Simulation summary

hexagonal YNi$_{2}$Cu$_{3}$ (P6/mmm)
functional: r²SCAN
nearest-neighbour spacing d(Cu–Cu): 2.45 Å
minimum nickel–copper bond distance d$_{min}$: 2.45 Å
minimum yttrium–nickel bond distance d$_{min}$: 2.83 Å

Zr2Al3Si2 (C2/m)
functional: r²SCAN
nearest-neighbour spacing d(Si–Si): 2.34 Å
minimum aluminum–silicon bond distance d$_{min}$: 2.53 Å
minimum zirconium–silicon bond distance d$_{min}$: 2.71 Å

hexagonal EuBe$_{3}$O$_{4}$ (P$\bar{6}$2c)
functional: r²SCAN
minimum beryllium–oxygen bond distance d$_{min}$: 1.53 Å
minimum europium–oxygen bond distance d$_{min}$: 2.64 Å

orthorhombic Fe$_{6}$Ni$_{5}$Zn (Cmmm)
functional: r²SCAN
nearest-neighbour spacing d(Fe–Fe): 2.48 Å
minimum iron–nickel bond distance d$_{min}$: 2.49 Å
nearest-neighbour spacing d(Ni–Ni): 2.49 Å
minimum nickel–zinc bond distance d$_{min}$: 2.51 Å

triclinic C$_{12}$H$_{13}$O$_{9}$Rb (P$\bar{1}$)
functional: r²SCAN+rVV10
minimum hydrogen–oxygen bond distance d$_{min}$: 0.98 Å
minimum hydrogen–carbon bond distance d$_{min}$: 1.08 Å
minimum carbon–oxygen bond distance d$_{min}$: 1.22 Å
minimum rubidium–oxygen bond distance d$_{min}$: 2.76 Å

orthorhombic Sr$_{2}$Zn$_{5}$Sn (Cmcm)
functional: r²SCAN
nearest-neighbour spacing d(Zn–Zn): 2.57 Å
minimum zinc–tin bond distance d$_{min}$: 2.74 Å
minimum strontium–zinc bond distance d$_{min}$: 3.23 Å

monoclinic MnGe$_{2}$F$_{6}$ (C2/c)
functional: r²SCAN+U
minimum germanium–fluorine bond distance d$_{min}$: 1.84 Å
minimum manganese–fluorine bond distance d$_{min}$: 2.12 Å

monoclinic Ta$_{5}$Cu (C2/m)
functional: r²SCAN
minimum tantalum–copper bond distance d$_{min}$: 2.78 Å
nearest-neighbour spacing d(Ta–Ta): 2.79 Å

triclinic TiNb$_{3}$(PO$_{4}$)$_{6}$ (P1)
functional: r²SCAN+U
minimum phosphorus–oxygen bond distance d$_{min}$: 1.49 Å
minimum niobium–oxygen bond distance d$_{min}$: 1.94 Å
minimum titanium–oxygen bond distance d$_{min}$: 1.98 Å

tetragonal ScZrZn (I4mm)
functional: r²SCAN
minimum scandium–zinc bond distance d$_{min}$: 2.92 Å
minimum zirconium–zinc bond distance d$_{min}$: 2.93 Å

triclinic IrN$_{2}$Cl$_{4}$ (P$\bar{1}$)
functional: r²SCAN+rVV10
nearest-neighbour spacing d(N–N): 1.09 Å
minimum iridium–chlorine bond distance d$_{min}$: 2.28 Å

TlPTeO5 (P-1)
functional: r²SCAN
minimum phosphorus–oxygen bond distance d$_{min}$: 1.50 Å
minimum tellurium–oxygen bond distance d$_{min}$: 1.90 Å
minimum thallium–oxygen bond distance d$_{min}$: 2.65 Å

AuInTe2 (P-4m2)
functional: r²SCAN+rVV10
minimum gold–tellurium bond distance d$_{min}$: 2.72 Å
minimum indium–tellurium bond distance d$_{min}$: 2.83 Å

tetragonal La$_{2}$Au$_{4}$Sn$_{3}$Ge (P$\bar{4}$m2)
functional: r²SCAN
minimum gold–tin bond distance d$_{min}$: 2.64 Å
minimum gold–germanium bond distance d$_{min}$: 2.69 Å
minimum lanthanum–tin bond distance d$_{min}$: 3.54 Å

rhombohedral Y$_{2}$SbS (R$\bar{3}$m)
functional: r²SCAN+rVV10
minimum yttrium–sulfur bond distance d$_{min}$: 2.84 Å
minimum yttrium–antimony bond distance d$_{min}$: 3.02 Å

monoclinic Sr$_{2}$In$_{3}$Sn (Cm)
functional: r²SCAN
nearest-neighbour spacing d(In–In): 2.95 Å
minimum indium–tin bond distance d$_{min}$: 3.03 Å
minimum strontium–indium bond distance d$_{min}$: 3.45 Å
minimum strontium–tin bond distance d$_{min}$: 3.48 Å

W5Mo11 (Pm)
functional: r²SCAN
nearest-neighbour spacing d(Mo–Mo): 2.73 Å
minimum tungsten–molybdenum bond distance d$_{min}$: 2.73 Å

monoclinic CsLiPu$_{2}$F$_{8}$ (P2/m)
functional: r²SCAN
minimum lithium–fluorine bond distance d$_{min}$: 1.80 Å
minimum plutonium–fluorine bond distance d$_{min}$: 2.30 Å
minimum cesium–fluorine bond distance d$_{min}$: 2.88 Å

monoclinic MgMo$_{6}$Te$_{6}$ (C2/m)
functional: r²SCAN+rVV10
nearest-neighbour spacing d(Mo–Mo): 2.63 Å
minimum molybdenum–tellurium bond distance d$_{min}$: 2.79 Å
minimum magnesium–tellurium bond distance d$_{min}$: 2.84 Å

monoclinic Na$_{5}$Li$_{3}$Ti$_{2}$S$_{8}$ (C2/c)
functional: r²SCAN
minimum titanium–sulfur bond distance d$_{min}$: 2.24 Å
minimum lithium–sulfur bond distance d$_{min}$: 2.40 Å
minimum sodium–sulfur bond distance d$_{min}$: 2.77 Å

monoclinic Hf$_{3}$Zn$_{4}$Ga$_{2}$ (C2/m)
functional: r²SCAN
nearest-neighbour spacing d(Zn–Zn): 2.42 Å
minimum zinc–gallium bond distance d$_{min}$: 2.47 Å
minimum hafnium–zinc bond distance d$_{min}$: 2.89 Å

cubic Er$_{4}$PdGa$_{12}$ (Im$\bar{3}$m)
functional: r²SCAN
minimum palladium–gallium bond distance d$_{min}$: 2.53 Å
nearest-neighbour spacing d(Ga–Ga): 2.74 Å
minimum erbium–gallium bond distance d$_{min}$: 3.01 Å

Co2Ni2Ir5 (C2/m)
functional: r²SCAN
nearest-neighbour spacing d(Co–Co): 2.47 Å
minimum nickel–iridium bond distance d$_{min}$: 2.57 Å
minimum cobalt–iridium bond distance d$_{min}$: 2.61 Å

tetragonal Pd$_{7}$GaP$_{2}$ (I4/mmm)
functional: r²SCAN
minimum palladium–phosphorus bond distance d$_{min}$: 2.37 Å
minimum palladium–gallium bond distance d$_{min}$: 2.78 Å

orthorhombic VFe$_{4}$Ni$_{3}$ (Immm)
functional: r²SCAN
nearest-neighbour spacing d(Fe–Fe): 2.48 Å
minimum iron–nickel bond distance d$_{min}$: 2.48 Å
minimum vanadium–nickel bond distance d$_{min}$: 2.48 Å

MnRhPdGe (I-4m2)
functional: r²SCAN
minimum manganese–palladium bond distance d$_{min}$: 2.65 Å
minimum manganese–rhodium bond distance d$_{min}$: 2.65 Å
minimum rhodium–germanium bond distance d$_{min}$: 2.65 Å

monoclinic Rh$_{4}$Sn$_{3}$Ge (Pm)
functional: r²SCAN
minimum rhodium–germanium bond distance d$_{min}$: 2.49 Å
minimum rhodium–tin bond distance d$_{min}$: 2.59 Å

rhombohedral LaHfN$_{2}$ (R$\bar{3}$m)
functional: r²SCAN
minimum hafnium–nitrogen bond distance d$_{min}$: 2.26 Å
minimum lanthanum–nitrogen bond distance d$_{min}$: 2.62 Å

Ra2AcIrO6 (C2/m)
functional: r²SCAN
minimum iridium–oxygen bond distance d$_{min}$: 1.97 Å
minimum actinium–oxygen bond distance d$_{min}$: 2.42 Å
minimum radium–oxygen bond distance d$_{min}$: 3.01 Å

Ti4RhBi2 (I4/mcm)
functional: r²SCAN
nearest-neighbour spacing d(Rh–Rh): 2.52 Å
minimum titanium–rhodium bond distance d$_{min}$: 2.63 Å
minimum titanium–bismuth bond distance d$_{min}$: 2.93 Å

trigonal MgPtIrO$_{6}$ (P$\bar{3}$1c)
functional: r²SCAN
minimum iridium–oxygen bond distance d$_{min}$: 1.94 Å
minimum platinum–oxygen bond distance d$_{min}$: 2.00 Å
minimum magnesium–oxygen bond distance d$_{min}$: 2.13 Å

tetragonal Er$_{4}$Co$_{3}$Ga$_{16}$ (P4/mmm)
functional: r²SCAN
minimum cobalt–gallium bond distance d$_{min}$: 2.36 Å
nearest-neighbour spacing d(Ga–Ga): 2.53 Å
minimum erbium–gallium bond distance d$_{min}$: 2.95 Å